SbSe2 (space group C2/m), temperature: 300; Boltzmann equation in PET-MAD, on a structure that the potential relaxed and DFT didn't; average phonon linewidth as a percentage of frequency at 300 K from a BTE calculation with a machine learning potential (MLP): 9.00 %